First-principles data

| crystal | space group | functional | splitting between the top two valence bands at the VBM [eV] | minimum energy separation to the next conduction band for states near the CBM [eV] | closest approach in energy of the top valence band to the next lower band around the VBM [eV] |
|---|---|---|---|---|---|
| IF5 | I4mm, #107 | r2SCAN meta-GGA | 1.17 | 1.29 | 1.04 |
| Ga2SnO4Cl2 | C2/m | r²SCAN+rVV10 | 0.24 | 2.21 | 0.06 |